r²SCAN gives Si on the As site in monoclinic AsOF [Cc] (on 1 of 12 sublattice sites) a computed maximum bandgap in the neighbourhood of the Fermi energy of 2.587 eV and a computed gap between the highest occupied and lowest unoccupied levels of 2.587 eV.
GGA-PBEsol predicts that Ta substituting for Nb (8-fold site) in Ti2Nb5Mo [I4/mmm] (20% Ta) has a near-Fermi-level density of states (DOS, window half-width ≈ 0.4 eV) of 1.472 states/eV per atom.
HSE06 gives the (110) surface of PdCuZnAl [F-43m] (6.3 Å film) a computed band gap of 0.0 eV.
optB88-vdW gives tetragonal Y2TeSe [P4mm] a near-Fermi-level density of states (DOS, window half-width ≈ 0.4 eV) of 0.529 states/eV per atom.
optPBE-vdW gives a (101)-oriented surface of tetragonal CaCu8As4 [I4/m] (10.7 Å slab) a near-Fermi-level density of states (DOS, window half-width ≈ 0.2 eV) of 0.406 states/eV per atom.
HSE06 gives the (010) surface of FeIr5 [Cm] (4.1 Å film) (remark: doubtful: it includes the strain energy of another functional's geometry) a surface energy of 2.9 J/m².
r²SCAN predicts that a neutral vacancy on the Pd sublattice in tetragonal CaPtPdGa2 [I-4m2] (25-atom supercell) has a mean radial shift ⟨Δr⟩ of the defect's first neighbours (negative if inward) of -0.356 Å and a maximum host-atom displacement of 0.364 Å.
r2SCAN+SOC gives the (100) surface of IrPdGe2 [Pmn21] (10.9 Å film) (remark: doubtful: it includes the strain energy of another functional's geometry) a surface energy of 1.6 J/m².
rev-vdW-DF2 gives the (001) surface of LiO2 [Pa-3] (4.8 Å film) (remark: doubtful: it includes the strain energy of another functional's geometry) a surface energy of 0.2 J/m².
r²SCAN predicts that a (100)-oriented surface of tetragonal TiPdNiAu [I-4m2] (11.5 Å slab) has a surface energy of 2.1 J/m².
HSE06 gives orthorhombic Mn2Fe4CoNi2Pd3 [Pmm2] a net magnetic moment μ of 2.1 Bohr magnetons per atom.
r²SCAN predicts that a (001)-oriented surface of tetragonal K2CdGeSe4 [I-42m] (16.9 Å slab) has an electron affinity (EA) of 5.3 eV.
r2SCAN+D3(BJ) predicts that HfZr4SSe9 [Cm] has a directionally averaged hole effective mass (harmonic mean) of 0.573 m_e and a ΔH_mix relative to Hf5SSe9 (Cm) and Zr5SSe9 (Cm) of -0.826 meV/atom.
WC gives a (001)-oriented surface of monoclinic Sr4RhPt [C2/c] (5.6 Å slab) a computed band gap of 0.0 eV.
PET-OMat-S (machine-learned potential) predicts that Sb on the Al site in calcium titanate-type MgAl2O4 (on 1 of 12 sublattice sites) has a substitution energy E_sub of 7.2 eV.
GGA-PBEsol gives monoclinic Y9Sn3PTe5 [C2] (closely spaced impurity pair) a near-Fermi-level density of states (DOS, window half-width ≈ 0.4 eV) of 0.289 states/eV per atom.
GGA-PBEsol gives PdTl2Br6 [Fm-3m] a formation energy of -0.7 eV atom⁻¹.
PET-OMat-S (machine-learned potential) gives cubic Mn4Rh4CoIr3Si4 [P-43m] a volume of 13 Å³/atom.
OFR2 predicts that Ru on the Mg site in wolframite-type MgMoO4 [P2/c] (on 1 of 4 sublattice sites) (remark: doubtful: it includes the strain energy of another functional's geometry) has a substitution energy E_sub of 5.0 eV.
HSE06 gives the (010) surface of Al4PAsSb2 [Cm] (4.1 Å film) a valence band maximum below the vacuum level of 5.9 eV.
MACE-MPA-0 (machine-learned potential) gives monoclinic Al8P5BiAs2 [Pm] a transverse wave speed cT in a polycrystalline solid of 3.272 km s⁻¹ and a θD from the mean sound velocity of 386.4 K.
r²SCAN gives Ta substituting for Zr in Zr2NiZn3 [P63/mmc] (1 in 12) a near-Fermi-level density of states (DOS, window half-width ≈ 0.4 eV) of 0.812 states/eV per atom.
SOGGA predicts that a (100)-oriented surface of tetragonal CoPtPdNi [I-4m2] (5.6 Å slab) (remark: doubtful) has a spin polarization around the Fermi energy of -73.52 %.
r²SCAN predicts that hexagonal HfCr6P4 [P-6m2] has a unit-cell parameter a of 7.026 Å and a length of lattice vector c of 3.159 Å.